Calculated properties

| Compound | Space group | Case | Method | Remark | Total energy with respect to the P4/mmm-ordered phase [meV per atom] |
|---|---|---|---|---|---|
| Ta2Ag9Ni | I4/mmm | ordered I4/mmm structure with 56% unlike-atom pairs | MACE-MPA-0 (machine-learned potential) | - | -124.3 |
| PdHgIn4 | Fd-3m | - | BEEF-vdW | doubtful: it includes the strain energy of another functional's geometry | 1.733 |